Calculated properties

- quartz (SiO<sub>2</sub>) (space group P3<sub>2</sub>21), substitutional Tc impurity at the Si site, net magnetization 3 μB (q = 0), 4 μB (q = -1): r2SCAN + one-dimensional multiphonon theory with HSE06 coupling (remark: from an extrapolated curve; other routes probably dominate; such values missed their lab check badly, and real capture can be far faster) direct multiphonon capture cross-section at 300 K (hole capture at charge -1) 1.7e-23 cm²
- H-passivated 4H-SiC(0001), one H on each outermost Si, after 4.1 HF per nm² have been taken up, surface area of 0.98 nm² per cell: rev-vdW-DF2//r2SCAN+rVV10 (remark: a rebuilt layer, which a real surface needn't reach; on the hexagonally stacked one of this polytype's two terraces; r2SCAN+rVV10 missed its lab check on level shifts) shift of the vacuum level from the unmodified surface (against the potential deep in the slab) 0.60 eV
- amorphous In-Ga-Zn oxide (In:Ga:Zn = 4:1:1), In atom (neighbours O at 2.17, 2.21, 2.24, 2.25 and 2.26 Å; H at 1.85 Å; nearest metal Ga at 3.20 Å; 1.85 Å from the defect) at an O vacancy with one H 3.7 Å away (charge -1; as H on metal; the missing O was bonded to 4 In; the metals nearest to the vacant site are Ga at 1.7 Å, In at 1.7 Å, In at 1.8 Å, In at 3.2 Å and Zn at 3.6 Å): LAK ΔSCF on r2SCAN geometries (remark: not checked against measurements; a learned potential made the glass; it may ionize in a larger cell; metals trap two of the electrons, and in HSE06 such forms are almost never as stable as charge +1; without the cell's charged background, about 0.2 eV higher per unit of positive charge) core-level In 3d binding-energy shift (relative to its element's mean in the defect-free film) -0.06 eV
- ferroelectric orthorhombic HfO<sub>2</sub>, F–Ti complex (F<sub>O</sub>–Ti<sub>Hf</sub>), charge +2, spin 1/2, on the O site with 3 Hf at a mean 2.10 Å, about C1 symmetry, nucleus: Ti with 6 O at 1.88 to 2.10 Å and 1 F at 2.47 Å, part of the defect, 2.1 Å from the atom with the most spin: PBEsol on HSE06 geometries (remark: transition-metal guests' couplings missed their lab check; the electron may be partly the host's own; the orbital term is left out, and may be large) axial ⁴⁷Ti hyperfine coupling b (A∥ = a + 2b) 0.17 MHz
- gaseous Mg(EtCp)(NH2), name: amido(ethylcyclopentadienyl)magnesium: G0W0@ωB97X-D3(BJ)//ωB97X-D3(BJ) (remark: not checked against measurements) binding energy of occupied level 2 (counted from the highest, with levels of like energy grouped) 8.6 eV, binding energy of occupied level 3 (counted from the highest, with levels of like energy grouped) 8.8 eV, binding energy of occupied level 4 (counted from the highest, with levels of like energy grouped) 11.8 eV, binding energy of occupied level 5 (counted from the highest, with levels of like energy grouped) 12.3 eV, binding energy of occupied level 6 (counted from the highest, with levels of like energy grouped) 12.9 eV, binding energy of occupied level 7 (counted from the highest, with levels of like energy grouped) 13.2 eV
- a Ge vacancy near the interface of SiO2 on Si0.75Ge0.25(001) strained to Si, 4.7 Å into the Si0.75Ge0.25 from interface 2, at a site bonded to 1 Ge + 3 Si: TASK (remark: one site in one model; one charge is only metastable; the same calculation in HSE06 missed its lab check) transition level above valence band of Si0.75Ge0.25 (+2/+1) -0.60 eV
- gas-phase dissociation MgCp(CF3) → MgCp + CF3: B2GP-PLYP-D3(BJ)//ωB97X-D3(BJ) (remark: not checked against measurements) bond dissociation energy at 0 K 2.92 eV
- gaseous LaCl3(NMe3), name: trichloro(trimethylamine)lanthanum: r2SCAN-D4//ωB97X-D3(BJ) (remark: not checked against measurements) vertical ionization energy 9.52 eV, adiabatic ionization energy (the cation is in loosely held pieces) 8.21 eV, adiabatic electron affinity 0.62 eV, anion vertical detachment energy 1.24 eV
- interstitial H near the interface of pseudomorphic Ge on Si(001), 5.8 Å into Ge from interface 1, 2 Ge bonds at q = +1, 1 Ge bonds at q = -1: TASK (remark: one site in one model; a charge may be bound only by the small cell; the same calculation in HSE06 missed its lab check) effective correlation energy U (charge 0) -0.43 eV
- added fluorine atom in amorphous Ti<sub>47</sub>N<sub>33</sub>O<sub>20</sub>, saddle point that sets the percolation threshold energy in one cell, nearby Ti at 1.93, 1.98 and 2.41 Å, not ZPE-corrected: r²SCAN (remark: not checked against measurements; for H in metallic glasses such barriers are mostly above the measured ones; a learned potential made the glass) activation energy of permeation (per atom, from F2 gas) -2.41 eV
- wurtzite GaN (space group P63mc), Cd on Ga's site next to Mg on Ga's site, charge 0, spin 1, about Cs symmetry, nucleus: N with 3 Ga at 1.95 to 1.96 Å and 1 Cd at 2.21 Å, 3.61 Å from the atom with the most spin: HSE06 net p spin on the atom (in its PAW sphere) 0.328 electrons
- V_O near the amorphous-Al<sub>2</sub>O<sub>3</sub>/ZnO(11-20) interface, in ZnO, 5.5 Å from interface 1, bonded to 4 Zn atoms: r²SCAN (remark: one site in one model; the same calculation in HSE06 missed its lab check) effective correlation energy U (charge +1) -0.55 eV
- amorphous ternary oxide containing indium and zinc in a mole ratio of 1 to 2, O atom (bonded to 3 In and 1 Zn; 3.75 Å from the defect) at an O vacancy with two H 4.3 Å away (charge 0; as two H on metals; the missing O was bonded to 4 In; the metals nearest to the vacant site are In at 2.2 Å, In at 2.7 Å, In at 2.7 Å, In at 2.9 Å and Zn at 3.0 Å): HSE06 on r2SCAN geometries (remark: such values missed their lab check; a learned potential made the glass; includes a lasting rearrangement of the glass) quadrupole coupling C_Q of ¹⁷O 2.43 MHz
- gas-phase ligand exchange Al(CH3)2Cl + Si(CH3)3(N(CH3)2) → Al(N(CH3)2)(CH3)Cl + Si(CH3)4: ωB97X-D3(BJ) Al-C distance (reacting bond in the first reactant) 1.94 Å, Al-C Mayer bond order (reacting bond in the first reactant) 1.10, Hirshfeld charge on the Al in the first reactant 0.58 e, Si-N distance (reacting bond in the second reactant) 1.74 Å, Si-N Mayer bond order (reacting bond in the second reactant) 1.07, Hirshfeld charge on the Si in the second reactant 0.41 e
- interstitial H near the interface of amorphous La2O3 on amorphous HfO2, 6.3 Å into the amorphous La2O3 from interface 2, bonded to 1 O at charge +1, bonded to 4 La at charge -1: HISS (remark: one site in one model; a metastable level in HSE06; the H stays a proton, with its electrons on the stack's own atoms; its depth differs with its charge; the same calculation in HSE06 missed its lab check) transition level above valence band of amorphous La2O3 (0/-1) 2.79 eV
- the reaction [Al(CH3)2Cl]2(g) + 1/3 [CuI]3(g) → Cu(s) + Al(CH3)2I(g) + Al(CH3)Cl2(g) + CH3(g): CCSD(T) with measured sublimation enthalpies reaction enthalpy at 298 K 2.57 eV
- the gas-phase oxidative addition IrCl3 + SiH2Cl2 → Ir(SiH2Cl)Cl4: transition-state theory with Eckart tunneling on PBE0-D3(BJ)//ωB97X-D3(BJ) (remark: the same calculation in ωB97M-V missed its lab check on rates; overstated, as the saddle lies below the reactants; may be far slower at low pressure; strong spin-orbit coupling is left out) log10 of the rate constant in cm³ molecule⁻¹ s⁻¹ (100 °C, high-pressure limit) -13.3, log10 of the rate constant in cm³ molecule⁻¹ s⁻¹ (200 °C, high-pressure limit) -13.7, log10 of the rate constant in cm³ molecule⁻¹ s⁻¹ (300 °C, high-pressure limit) -14.0, log10 of the rate constant in cm³ molecule⁻¹ s⁻¹ (400 °C, high-pressure limit) -14.1
- amorphous ternary oxide containing indium and zinc in a mole ratio of 1 to 5, Zn atom (bonded to 3 O and 1 H; to 4 O without the defect; 1.75 Å from the defect) at interstitial H (charge -1; as H on metal; nearest metals Zn at 1.7 Å, Zn at 1.7 Å, Zn at 1.7 Å, Zn at 3.3 Å and Zn at 3.4 Å): HSE06 on r2SCAN geometries (remark: such values missed their lab check; a learned potential made the glass; usually not the lowest form at this charge; the sign means little, as η is near 1) quadrupole coupling C_Q of ⁶⁷Zn -20.0 MHz
- silicon (100) (clean p(2×2) buckled-dimer starting surface, added fluorine coverage 13.5 nm⁻²), one impact of a neutral 25 eV Xe atom, 0° incidence, line of flight 0.72 Å from F located 1.0 Å above the top and 1.81 Å from Si located 0.2 Å under the top, surface temperature 0 K: r2SCAN molecular dynamics (remark: the total energy wasn't well conserved; one trajectory, not a mean) greatest recoil energy of any of the slab's Si atoms 2.45 eV, greatest recoil energy of any of the slab's F atoms 6.93 eV
- interstitial H atom near the interface of a SiO<sub>2</sub> layer on Si(111), 5.2 Å from interface 1 in a-SiO<sub>2</sub>, bonded to 1 H for q = +1 and to 1 H for q = -1: r²SCAN (remark: one site in one model; one charge is only metastable; its rebonding leaves an atom further out short of a bond; the defect moves or rebonds away from this site; the same calculation in HSE06 missed its lab check) transition level above valence band of Si (+1/0) -0.02 eV
- formation of 2 H* from surface-bound H<sub>2</sub> on the (321) facet of Mo with CO already adsorbed at an areal density of 9.0 nm⁻², in-plane cell area 1.11 nm²: rev-vdW-DF2 (remark: this method missed its lab check on clean surfaces' barriers; the layer has a lower arrangement that the search missed; the search may have missed a lower arrangement of the layer) activation barrier from the adsorbed reactant 0.20 eV, energy of the transition state relative to the gas-phase reactant -0.07 eV, energy of the transition state less that on the clean surface, both relative to the gas 0.34 eV
- SiF(CH<sub>3</sub>)<sub>3</sub>(ads) → Si(CH<sub>3</sub>)<sub>3</sub>(ads) + F(ads) on the Pt(111) surface: optB88-vdW//rev-vdW-DF2 (remark: not checked against measurements) reaction energy (each species adsorbed separately) 1.07 eV
- alpha-Al<sub>2</sub>O<sub>3</sub> (space group R-3c), C–Si complex (C<sub>Al</sub>–Si<sub>Al</sub>), charge +1, spin 1/2, about C3 symmetry, nucleus: Al with 6 O at 1.82 to 2.17 Å, 3.0 Å from the atom with the most spin, mean of 3 alike: HSE06 (remark: the isotropic part lacks core polarization) principal ²⁷Al hyperfine value (smallest in size) 4.26 MHz, principal ²⁷Al hyperfine value (middle in size) 4.62 MHz, principal ²⁷Al hyperfine value (largest in size) 7.93 MHz
- HCHO* → CH<sub>2</sub>* + O* on Ir(111) already carrying 2.9 × 10¹⁴ PF<sub>3</sub>/cm², in-plane cell area 1.03 nm²: rev-vdW-DF2 (remark: this method missed its lab check on clean surfaces' barriers; an adsorbed state may be short-lived) reverse activation barrier from the separately adsorbed products 1.14 eV